Computed values

a regular Hf-O bond near the interface of amorphous HfO2 on amorphous InGa3Zn2O8, 1.6 Å into the amorphous HfO2 from interface 2, total charge 0, reaction: Hf-O + H2 → Hf-H + H-O | r2SCAN + harmonic transition-state theory (remark: one path at one site in one model; only H's modes are counted, with one too many at the saddle; no tunnelling; not checked against measurements) | hydrogen/deuterium rate ratio of the forward reaction at 125 °C 1.5 | hydrogen/deuterium rate ratio of the forward reaction at 400 °C 1.4 | kr,H/kr,D at 125 °C 2.1 | kr,H/kr,D at 400 °C 1.5
calcium and molybdenum co-doped HfO₂, antipolar orthorhombic phase (Pbca), at 6.25% and 6.25% of cation sites, respectively, stress-free, one quasi-random Hf28Ca2Mo2O64 cell | r2SCAN+rVV10 | effective coordination number (ECN) of O 3.3 | average first-shell bond length of O 2.116 angstrom
the reaction PH3* → PH2* + H* on Si-terminated CoSi2(111) | RPBE//rev-vdW-DF2 | transition-state energy relative to the adsorbed reactant 0.93 eV | apparent activation energy relative to the gas-phase reactant 0.19 eV
Ta (Im-3m), free-standing 0.65 nm diameter [100] nanowire, 6 atoms per repeat | r2SCAN | average bond length change upon relaxation from the ideal cut -4.5 % | largest center-to-center distance between atoms across the nanowire 4.8 angstrom
F occupying an interstitial site at the (131) twin boundary of C54-structured TiSi₂, 1.37 solute atoms per nm², with a the shortest axis and c the longest | r2SCAN | minimum F–Si separation 1.83 angstrom | minimum F–Ti separation 2.09 angstrom | QTAIM (Bader) atomic charge of the F solute -0.94 e | extra boundary-normal displacement of the grains compared with the clean boundary (positive = expansion) 0.14 angstrom
a free-standing (110) film of 8 cation layers cut from polar orthorhombic (Pca21) HfO2, polar axis c, with 3 × (O replaced by NH) on each face per 36 Å² cell | LDA on r2SCAN+rVV10 geometries (remark: not checked against measurements) | specific surface energy (mean of both faces, relative to the crystal and free NH3 and H2O at 0 K) 3.3 J m⁻² | formation energy relative to bulk monoclinic P21/c and gas-phase NH₃ and H₂O at 0 K 974.3 meV per cation | bulk energy difference ΔE, parent phase minus monoclinic (P21/c) phase 48.6 meV per cation | reaction energy ΔE per replacement of O with NH on the pristine film, consuming NH₃ and releasing H₂O (negative if favourable) 1.047 eV
MoH(CO)₂* dissociation into MoH(CO)* and CO* on Mo(110) | rev-vdW-DF2 (remark: this method puts whole depositions too far uphill) | ΔE of reaction with adsorbates at infinite separation 0.36 eV
gas-phase dissociative electron attachment e⁻ + ZrCl2(OMe) → ZrCl2 + OCH3⁻ | r2SCAN-D4//ωB97X-D3(BJ) (remark: not checked against measurements) | reaction threshold energy from thermochemistry at 0 K 3.70 eV